Computed values

According to PBEsol on HSE06 geometries, the model's 60 N atoms bonded to four Ga in the GaN in a stack of Al2O3 on (0001) GaN (remark: atoms' shifts narrowly missed their lab check; one small model of the interface; the glass has partly ordered) has a mean initial-state N 1s binding-energy shift (relative to the mean line inside the GaN) of -0.02 eV, a lowest initial-state N 1s binding-energy shift (relative to the mean line inside the GaN) of -0.26 eV and a highest initial-state N 1s binding-energy shift (relative to the mean line inside the GaN) of 0.18 eV.
According to r2SCAN+rVV10, tricarbonyl(1,3-cyclohexadiene)ruthenium adsorbed on a full inhibitor layer of trimethoxy(propyl)silane (bound by Si(nPr)(OMe)3 + H* → SiC5H13O2* + CH4O; 2.8 per nm²) on amorphous SiO2 surface bearing 4.1 OH groups per nm² (1.45 nm² cell) (remark: one patch of a glass that a learned potential made; the slab has a lower form) has a shortest distance from the molecule's H to an inhibitor's O of 2.51 Å, a height of the precursor's Ru above the undisturbed layer's top heavy atom of 2.1 Å and a net Bader charge of the adsorbed molecule of -0.01 e.
At the ωB97X-D3(BJ) level, the transition state for the gas-phase abstraction reaction MoBr4 + CH3 → MoBr3 + CH3Br (quartet path) shows a magnitude of the imaginary frequency of 380 cm-1, a Mo-C distance (additional bond between the two reactants) of 4.83 Å, a Mo-C Mayer bond order (additional bond between the two reactants) of 0.13, a total Hirshfeld charge on the first reactant's atoms of -0.10 e and a net spin population on the first reactant's atoms of 2.39.
At the G0W0@r2SCAN + r2SCAN relaxation energies level, the P interstitial in Al7ScN8 [Cm, #8] (an ordered alloy) (remark: a lower state may be missing; the guest may have taken a host atom's site; an unsure finite-size correction; the host's gap may be too narrow; not converged with the cell's size; not checked against measurements) shows a transition level above valence band (+5/+3) of 1.41 eV.
According to r2SCAN-D4/SMD//B3LYP-D4 with no outer waters, the aqueous ligand substitution [Si(OH)4] + C2H5NO2 → [Si(C2H4NO2)(OH)3] + H2O (ligand, in any protonation state: glycinate) (remark: not checked against measurements, and ωB97M-V/SMD's mean absolute error on binding constants is 8.1 log units) has a log10 of the equilibrium constant at 25 °C of -5.9.
According to rev-vdW-DF2, an overlayer of NH3 on Si-terminated HfSi(210) (b < c < a setting) (1.07 nm² cell) has a work function (3.7 per nm²) of 2.16 eV, a mean Bader charge per adsorbate (3.7 per nm²) of -0.02 e, a work function (4.7 per nm²) of 2.10 eV, a mean Bader charge per adsorbate (4.7 per nm²) of -0.05 e, a work function (5.6 per nm²) of 2.10 eV and a mean Bader charge per adsorbate (5.6 per nm²) of -0.07 e.
At the r2SCAN with HSE06 band edges level, the Au interstitial in indium gallium zinc oxide (ZnInGaO4) [R3m, #160] (remark: a lower state may be missing; the guest may have taken a host atom's site; an unsure finite-size correction; such peaks were too low in GaN) shows an emission peak if radiative (electron capture at charge +3) of 0.65 eV.
At the PBEsol (partly with r2SCAN force constants) + T-matrix and Boltzmann transport level, Ti on the Ga site in monoclinic gallium oxide (octahedral Ga site, charge +1, no free-carrier scattering, 1e20 defects/cm³, averaged over directions) (remark: the same calculation in r2SCAN missed its lab check on dopants that give free carriers; the defect's scattering is probably a little low; the change in the bonds probably reaches beyond the atoms calculated) shows a lattice thermal conductivity at 300 K (free paths limited by boundaries to 20 nm) of 5.56 W/(m K), a lattice thermal conductivity at 300 K (free paths limited by boundaries to 100 nm) of 9.01 W/(m K) and a lattice thermal conductivity at 300 K (free paths limited by boundaries to 1000 nm) of 13.5 W/(m K).
At the DFT (PBEsol) level, substitutional Ta (Cu site) at the 1/2⟨110⟩ dislocation of edge character in copper (Cu) [Fm-3m, #225] (Burgers vector 1/2⟨110⟩, line along ⟨112⟩, glide plane (111), one defect per 8.7 Å of line) (remark: the same calculation in r2SCAN missed its lab check) shows a binding energy to the dislocation (positive if they attract) of 0.32 eV.
At the DD-PBE0 on HSE06 geometries level, Si on the Al site in alpha-alumina [R-3c, #167] (charge 0, spin 1/2, about C3 symmetry, nucleus: Al with 6 O at 1.84 to 1.98 Å, 3.37 Å from the atom with the most spin, mean of 3 alike) (remark: this charge is never the stable one; the isotropic part lacks core polarization) shows an isotropic ²⁷Al hyperfine coupling a of 12.3 MHz and an axial ²⁷Al hyperfine coupling b (A∥ = a + 2b) of 0.90 MHz.
According to HISS, interstitial H in amorphous In-Zn-O with an In/Zn atomic ratio of 2/1 (mean over sites) (remark: a learned potential made the glass; not checked against measurements; leaves out levels buried in the valence band, so may be too shallow; some of its traps are shallow in r2SCAN, and may ionise in a larger cell) has a filled Kohn-Sham defect level relative to the conduction band minimum (charge -1, as a hydroxyl beside two trapped electrons) of -0.89 eV.
At the r2SCAN+rVV10 level, the reaction Si-C + HCl → Si-Cl + H-C of one molecule with one Si-C bond in hydrogenated amorphous silicon carbonitride (a-SiCN:H, 39 at.% H, Si36N22C28H54 cell) (at one 1.89 Å bond picked for a low transition state and for a low product, with the attacked Si bonded to 1 H, 1 N and 2 C, and the leaving C to 1 H and 3 Si at angles of 90°, 110° and 146° to the bond, before the molecule comes) (remark: the glass is a bond-switching model) shows a Bader charge of the attacked Si of 2.83 e and a Bader charge of the leaving C of -2.11 e.
At the HISS level, the Si_C defect near the polar-face SiO2/4H-SiC interface (0.4 Å into the 4H-SiC from interface 2, the C face, (000-1), of 4H-SiC against SiO2, at a site bonded to 4 Si) (remark: one site in one model; shallow levels aren't counted) shows a stable charge with the Fermi level at the VBM of 4H-SiC of 1 e and a stable charge with the Fermi level at the CBM of 4H-SiC of 0.00 e.
At the optB88-vdW//rev-vdW-DF2 level, the reaction RhCp(CO)2(g) + 10 HCOOH(g) → Rh(s) + 17 CO(g) + 15/2 H2(g) + 5 H2O(g) (remark: this method missed its lab check, putting depositions too far uphill) shows an electronic reaction energy of 15.71 eV, a reaction free energy with each gas at 1 bar (200 °C) of 0.73 eV, a reaction free energy with each gas at 1 bar (300 °C) of -1.88 eV and a reaction free energy with each gas at 1 bar (400 °C) of -4.49 eV.
According to PBEsol on r2SCAN+rVV10 geometries, anatase TiO2 with 4 Ga for Ti and 4 Ta for Ti in 8 formula units (lowest arrangement found, stress-free, space group P2/c, the ideal anatase cell's axes a ≤ b) (remark: not checked against measurements) has a mean Born effective charge of O along a of -2.44 e, a mean Born effective charge of O along b of -2.44 e and a mean Born effective charge of O along c of -2.35 e.
According to optB88-vdW//rev-vdW-DF2, CHCHC(O)CHCCHC* → CCHCCHCO* + C2H2* on Ni(111) (remark: not checked against measurements) has a reaction energy (each species adsorbed separately) of -0.34 eV.
According to r2SCAN meta-GGA, the bound C–vacancy pair, with the vacancy on the Ni site, in dinickel silicide (Ni2Si) [Pnma, #62] (the lowest of the inequivalent Ni sites) (remark: not checked against measurements) has a log10 of the vacancies per host atom needed to trap half of the C (100 °C) of -6.1, a log10 of the vacancies per host atom needed to trap half of the C (400 °C) of -3.8 and a log10 of the vacancies per host atom needed to trap half of the C (800 °C) of -2.8.
At the r2SCAN+rVV10 on rev-vdW-DF2 geometries level, an ordered monolayer of the phosphonic acid C2H7O3P (R-PO(OH)2 → RPO3H* + ½ H2, R = ethyl) on bare TiN(100) (remark: this kind of calculation missed its lab check) shows a packing density with the lowest energy per molecule (out of 3.2, 3.74 and 4.48) of 3.20 molecules/nm².
According to r2SCAN+rVV10, the reaction Ru(tmm)(CO)3 → C7H5O3Ru* + H* (by C-H scission; Ru(tmm)(CO)3 = tricarbonyl(trimethylenemethane)ruthenium) at a full inhibitor layer of aniline (bound by aniline → aniline*; 1.8 per nm²) on clean Pt(111) surface (1.67 nm² cell) (remark: not checked against measurements; no path to this product was searched; the inhibitors move aside, over an unknown barrier) has a reaction energy (from the separated reactants to the adsorbed products) of -2.06 eV.
At the scalar-relativistic LDA level, the Mg–Ga pair (neutral atoms, isolated) (lowest electronic state found, relative to the separate atoms) (remark: not checked against measurements) shows an interaction energy (0.2 Å apart) of 7101.2 eV, an interaction energy (0.25 Å apart) of 4507.0 eV, an interaction energy (0.3 Å apart) of 2947.0 eV, an interaction energy (0.35 Å apart) of 1995.8 eV, an interaction energy (0.4 Å apart) of 1393.0 eV and an interaction energy (0.45 Å apart) of 999.5 eV.
According to ωB97M-V//ωB97X-D3(BJ), the gas-phase ion-pair formation e⁻ + BHMeCl → BHMe⁺ + Cl⁻ + e⁻ (remark: not checked against measurements) has a thermochemical threshold energy at 0 K of 8.68 eV.
At the LC-ωPBE-D3(BJ)/SMD//B3LYP-D4 with no outer waters and a literature proton hydration energy level, the aqueous equilibrium [Ni(C2H7NO)(H2O)4]²⁺ ⇌ [Ni(C2H6NO)(H2O)4]⁺ + H⁺ (ligand, in any protonation state: ethanolamine) (remark: the same calculation in ωB97M-V/SMD missed its lab check; the method's mean absolute error on like measurements is 4.1 log units) shows a pKa at 25 °C of 12.6.
At the LAK + Boltzmann transport with a constant relaxation time level, Ga7Pt3 [Im-3m, #229] (r2SCAN structure) (remark: the same calculation in r2SCAN missed its lab check on Hall coefficients for a constant mean free path; the mean Hall coefficient's sign depends on the scattering that is assumed) shows an ordinary weak-field Hall coefficient at 295 K (negative if electron-like) of 0.286 ×10⁻¹⁰ m³/C.
At the RPBE ΔSCF on r2SCAN+rVV10 geometries level, a Si atom (in Cl2Si; bonded to 2 Cl, and to 4 W of the surface) of reacted Si2Cl6 (split into ClSi (on W), Cl2Si (on W) and 3 × Cl (on W)) on clean W(110) surface (coverage 0.88 per nm²) (remark: not checked against measurements; other products may be lower) shows a core-level Si 2p3/2 binding-energy shift (relative to Si bonded to 3 Cl and Si in gaseous Si2Cl6, after adding the adsorbate-free surface's work function) of -4.10 eV.